First-principles data

Compound & Symmetry & System & Functional & Remark & Result \\
\hline
HfNb2TiO8 & Pm & neutral Nb vacancy (site 2 of 2), 24-atom cell & r²SCAN & - & average outward displacement of the defect's nearest neighbors 0.483 Å; maximum atomic displacement in the host lattice 2.885 Å \\
Pd2CuAs & Fm-3m, No. 225 & Cu_As^{0} defect, 32-atom cell & r²SCAN & - & average outward displacement of the defect's nearest neighbors 0.036 Å; maximum atomic displacement in the host lattice 0.088 Å \\
Ta4FePt & P4/mcc & neutral Fe vacancy, 24-atom cell & r²SCAN & - & average outward displacement of the defect's nearest neighbors -0.036 Å; maximum atomic displacement in the host lattice 0.057 Å \\
RuCo6Cu5 & Pm & neutral Cu vacancy (next to 5 Co and 7 Cu), 48-atom cell & r²SCAN & - & average outward displacement of the defect's nearest neighbors -0.030 Å; maximum atomic displacement in the host lattice 0.048 Å \\
Nb4InSiC2 & P-6m2, No. 187 & Si_In^{0} defect, 32-atom cell & r²SCAN & - & average outward displacement of the defect's nearest neighbors -0.040 Å; maximum atomic displacement in the host lattice 0.082 Å \\
Ge4SSe3 & P2_1/m, No. 11 & S_Se^{0} defect (site 2 of 3), 32-atom cell & r²SCAN+rVV10 & - & average outward displacement of the defect's nearest neighbors -0.071 Å; maximum atomic displacement in the host lattice 0.077 Å \\
Pd3Ni3Ag2Sn4 & P2/m, No. 10 & V_Pd^{0} defect (14-fold site), 24-atom cell & r²SCAN & - & average outward displacement of the defect's nearest neighbors -0.027 Å; maximum atomic displacement in the host lattice 0.143 Å \\
GaAl5Sb6 & R3, No. 146 & Sb_Ga^{0} defect, 48-atom cell & HSE06 & - & average outward displacement of the defect's nearest neighbors 0.271 Å; maximum atomic displacement in the host lattice 0.295 Å \\
Ta2NbAl9 & I4/mmm & neutral Al-on-Nb antisite, 48-atom cell & r²SCAN & - & average outward displacement of the defect's nearest neighbors 0.011 Å; maximum atomic displacement in the host lattice 0.030 Å \\
In3AlP2Sb2 & Cmm2 & neutral Sb-on-Al antisite, 32-atom cell & HSE06 & - & average outward displacement of the defect's nearest neighbors 0.232 Å; maximum atomic displacement in the host lattice 0.433 Å \\
TiSiC2 & P-4m2, No. 115 & V_C^{0} defect (next to 2 Si and 2 Ti), 32-atom cell & r²SCAN & - & average outward displacement of the defect's nearest neighbors -0.048 Å; maximum atomic displacement in the host lattice 0.116 Å \\
Nb3V2N5 & P-6m2, No. 187 & Vac_Nb^{0} defect (site 1 of 2), 40-atom cell & r²SCAN & - & average outward displacement of the defect's nearest neighbors 0.059 Å; maximum atomic displacement in the host lattice 0.162 Å \\
Pt3NiAl4 & P4/mmm, No. 123 & V_Pt^{0} defect (14-fold site), 32-atom cell & r²SCAN & - & average outward displacement of the defect's nearest neighbors -0.057 Å; maximum atomic displacement in the host lattice 0.174 Å \\
Ti3VSi2Ge2 & Pmmm, No. 47 & Vac_Ge^{0} defect, 32-atom cell & r²SCAN & - & average outward displacement of the defect's nearest neighbors -0.056 Å; maximum atomic displacement in the host lattice 0.168 Å \\
Pt3Ag5 & R-3m & neutral Ag vacancy (site 3 of 3), 32-atom cell & r²SCAN & - & average outward displacement of the defect's nearest neighbors -0.043 Å; maximum atomic displacement in the host lattice 0.071 Å \\
V8GaC4 & P-1, No. 2 & Vac_C^{0} defect (site 2 of 2), 26-atom cell & r²SCAN & - & average outward displacement of the defect's nearest neighbors 0.002 Å; maximum atomic displacement in the host lattice 0.087 Å \\
Ir3NiSi2 & P-4m2, No. 115 & V_Ir^{0} defect (site 3 of 3), 24-atom cell & r²SCAN & - & average outward displacement of the defect's nearest neighbors 0.025 Å; maximum atomic displacement in the host lattice 0.090 Å \\
CaMg2S3 & P-3m1, No. 164 & V_Ca^{0} defect, 24-atom cell & r²SCAN & - & average outward displacement of the defect's nearest neighbors 0.036 Å; maximum atomic displacement in the host lattice 0.058 Å \\
Sc5N4 & R-3m, No. 166 & V_Sc^{0} defect (site 3 of 3), 36-atom cell & r²SCAN & - & average outward displacement of the defect's nearest neighbors 0.136 Å; maximum atomic displacement in the host lattice 0.149 Å \\
Ir2Rh9Pt & P4/mmm & neutral Rh vacancy (site 4 of 4), 48-atom cell & r²SCAN & - & average outward displacement of the defect's nearest neighbors -0.034 Å; maximum atomic displacement in the host lattice 0.057 Å \\
RhPdCuAl & F-43m, No. 216 & Al_Rh^{0} defect, 32-atom cell & r²SCAN & - & average outward displacement of the defect's nearest neighbors 0.050 Å; maximum atomic displacement in the host lattice 0.135 Å \\
Y6Ge2Se3S & P-1 & neutral Y vacancy (next to 3 Ge and 3 Se), 36-atom cell & r²SCAN & - & average outward displacement of the defect's nearest neighbors 0.005 Å; maximum atomic displacement in the host lattice 0.069 Å \\
MoIn2SbO8 & Cmmm, No. 65 & V_O^{0} defect (next to 1 Mo), 24-atom cell & r²SCAN & not the ground state; doubtful: the result may have an error that comes from the set-up or the analysis & average outward displacement of the defect's nearest neighbors 0.099 Å \\
TlPdF3 & Pm-3m & neutral Tl vacancy, 40-atom cell & r²SCAN & - & average outward displacement of the defect's nearest neighbors 0.061 Å; maximum atomic displacement in the host lattice 0.061 Å \\